Calculated properties

According to MACE-MPA-0 (machine-learned potential), Sc3AlO (P63/mmc) has a bulk modulus B of 85 GPa. At the DFT-PBEsol level, La3Fe6Si2Ge (C2/m) (remark: doubtful: it relaxed to a cell whose proportions differ from the given one's by over 8%) shows a bulk modulus B of 109 GPa. According to rVV10, InS<sub>4</sub>Sb (P2/m) has a bulk modulus B of 37 GPa. At the HISS level, AgCuMgSe<sub>4</sub>Si (I-4) shows a bulk modulus B of 59 GPa. At the DFT-PBEsol level, AlLi<sub>2</sub>Pd (F-43m) shows a bulk modulus B of 75 GPa. According to DFT-PBEsol, Ba4Zn2Sb3P (Cm) has a bulk modulus B of 37 GPa. At the DFT (LDA) level, InAl2P2Sb (I-4m2) shows a bulk modulus B of 70 GPa. According to PET-OMat-S (machine-learned potential), Ca<sub>6</sub>O<sub>8</sub>Pt (Fm-3m) has a bulk modulus B of 104 GPa.